Simulation summary

Formula	System	Method	Isotropic ¹⁷O hyperfine coupling a [MHz]	Axial ¹⁷O hyperfine coupling b (A∥ = a + 2b) [MHz]	Quadrupole coupling eQVzz/h of ¹⁷O [MHz]	Field-gradient asymmetry η	Net spin on the atom (in its Voronoi cell) [electrons]	Net s spin on the atom (in its PAW sphere) [electrons]
sapphire (Al2O3)	Fe-on-Al substitution, charge -1, spin 2, about C1 symmetry, nucleus: O with 3 Al at 1.80 to 1.92 Å and 1 Fe at 2.00 Å, 2.0 Å from the atom with the most spin	hybrid DFT (HSE06)	-9.26	-1.99	1.96	0.55	0.048	0.004